First-principles data

At the r²SCAN+rVV10 level, HNEtMe adsorbed on Si(100)-(2×1), with one OH and one H on each dimer, and every OH on the same side of the row (coverage 0.85 per nm², intact) shows a shortest hydrogen bond (O-H···N, from the surface's H to the acceptor) of 1.54 Å, a largest change in C-H bond length on adsorption of -0.011 Å and a largest change in C-N bond length on adsorption of 0.010 Å.